{"formula": "tetragonal NiRu3Y4(100) surface", "sg": "I4/mmm", "case": "4.7 Å film", "xc": "PET-OMat-S (machine-learned potential)", "surface energy [J/m2]": 1.2}
{"formula": "tetragonal SnNi6Te2(100) surface", "sg": "I4mm", "case": "7.5 Å film", "xc": "MACE-MPA-0 (machine-learned potential)", "surface energy [J/m2]": 1.1}